CaPt3O6 (space group C2/m) was studied in DFT-r2SCAN, where its B0 equals 58 GPa.

Within DFT-r2SCAN, Ta2MoCo20B6 (space group Fm-3m) is found to have a G of 120 GPa and a Young's modulus of 309 GPa.

P2 Sr1 Zn2 (space group P-3m1, No. 164) was studied in DFT-r2SCAN, where its electronic contribution to the dielectric constant from r2SCAN equals 9.53.

Within r2SCAN, for the best-conducting or the mean polarisation, C1 Hf2 N3 Ta2 (space group R-3m, No. 166) (remark: above a zero of ε1 at 3.56 eV that is too damped to count) is found to have a lowest plasmon energy ħω_p (highest-conductivity or averaged polarization) of 18.83 eV.